When tin substituting for indium together with added fluorine near the amorphous HfO2/amorphous In2O3 interface (distance from interface 1 into the amorphous In2O3: 6.6 Å) is calculated with HSE06 hybrid DFT (remark: one site in one model; the passivant doesn't stay bonded at the defect; includes a wider rearrangement of the stack; not checked against measurements), the F dissociation energy to interstitial F 5.8 Å into a-In2O3, EF at the VBM of a-In2O3 is 2.97 eV and the F binding energy relative to interstitial F 5.8 Å into a-In2O3, positive if bound, EF at midgap of a-In2O3 is 0.93 eV.